Simulation summary

3C-SiC, Pt on the Si site, charge state +2, free-carrier scattering neglected by HSE06 (partly with r2SCAN force constants) + T-matrix and Boltzmann transport (remark: the same calculation in r2SCAN missed its lab check on dopants that give free carriers; the defect's scattering is probably a little low; from a small supercell, whose images affect the defect strongly) => lattice thermal conductivity (LTC) with 1 × 10^17 defects/cm^3 at T = 300 K 535 W/(m·K), lattice thermal conductivity at 300 K for a defect concentration of 1 × 10¹⁸ cm⁻³ 504 W/(m·K), lattice thermal conductivity (LTC) with 1 × 10^19 defects/cm^3 at T = 300 K 389 W/(m·K), lattice thermal conductivity (LTC) with 1 × 10^20 defects/cm^3 at T = 300 K 172 W/(m·K)
beta-Ga<sub>2</sub>O<sub>3</sub>, In on the Ga site, octahedral Ga position, charge q = 0, defect density 1e20 cm⁻³, cell setting with b < c < a by HSE06 (partly with r2SCAN force constants) + T-matrix and Boltzmann transport (remark: the same calculation in r2SCAN missed its lab check) => κ<sub>L</sub> along a at 300 K 11.5 W/(m·K), b-axis lattice thermal conductivity κ<sub>lat</sub> at 300 K 18.3 W/(m·K), phonon thermal conductivity normal to the (001) plane at 300 K 15.3 W/(m·K)
ZnInGaO<sub>4</sub> (space group R3m, No. 160), Sn on the Zn site, modeled as ordered, 1 x 10^20 defects per cm^3 of charge +2, ignoring phonon scattering by free carriers, mean over all directions by r2SCAN + T-matrix and Boltzmann transport (remark: this method missed its lab check on dopants that give free carriers; the defect's scattering is probably a little low; the real, disordered material conducts heat much less well) => lattice thermal conductivity at 300 K with defect scattering from force-constant changes only 22.5 W/(m·K)
α-Al<sub>2</sub>O<sub>3</sub> (space group R-3c, No. 167), Cu at an interstitial site, defect charge +1, conc. 1E20 cm-3, w/o free-carrier scattering, directional avg. by PBEsol (partly with r2SCAN force constants) + T-matrix and Boltzmann transport (remark: the same calculation in r2SCAN missed its lab check on dopants that give free carriers; the defect's scattering is probably a little low; rough, as an atom is too loosely held to be harmonic) => k<sub>L</sub> (T = 300 K, boundary scattering length 20 nm) 10.6 W/(m·K), k<sub>L</sub> (T = 300 K, boundary scattering length 100 nm) 16.7 W/(m·K), k<sub>L</sub> (T = 300 K, boundary scattering length 1000 nm) 24.2 W/(m·K)